According to optB86b-vdW, InGeBr3 (R-3) has a formation energy of -0.59 eV per atom.